We ran PBEsol on a (11-20)-oriented surface of hexagonal Cu2SnBi in P-6m2 (8.5 Å film) and found that its surface energy is 0.79 J/m².
When a (100)-oriented surface of orthorhombic Fe3NiP2 in Pmn21 (7.0 Å film) is calculated with PBEsol, the surface energy is 2.41 J/m².
When the (110) surface of MnAu2Al in Fm-3m (6.8 Å film) is calculated with LDA (remark: doubtful: it includes the strain energy of another functional's geometry), the surface energy is 1.62 J/m².
Experiment gives SrF2 (fluorite, Fm-3m) a surface energy of 0.26 J/m² (controlled cleavage). We ran PET-MAD-S 1.6 (machine-learned potential) on a (110)-oriented surface of fluorite-type SrF2 (10.4 Å film) and found that its surface energy is 0.66 J/m².
We ran r2SCAN on a (11-20)-oriented surface of rhombohedral NbSi3C4 in R3m (6.3 Å film) and found that its surface energy is 2.27 J/m².
When the (101) surface of MnFe in P4/mmm (5.9 Å film) is calculated with PBEsol (remark: doubtful), the surface energy is 3.18 J/m².
We ran PBEsol on a (010)-oriented surface of monoclinic TlBS3 in P21/c (17.6 Å film) and found that its surface energy is 0.08 J/m².
We ran MACE-MPA-0 (machine-learned potential) on a (11-20)-oriented surface of rhombohedral Ti2CN in R-3m (6.0 Å film) and found that its surface energy is 3.16 J/m².
When a (11-20)-oriented surface of rhombohedral PbCdTe2 in R-3m (8.8 Å film) is calculated with PBEsol, the surface energy is 0.29 J/m².
We ran r²SCAN+rVV10 on a (010)-oriented surface of monoclinic CoP2 in P21/c (8.3 Å film) and found that its surface energy is 2.07 J/m².
We ran PBEsol on the (010) surface of InPb in C2/m (3.4 Å film) and found that its surface energy is 0.50 J/m².
When a (111)-oriented surface of cubic PdRu3 in Pm-3m (13.1 Å film) is calculated with PBEsol, the surface energy is 2.41 J/m².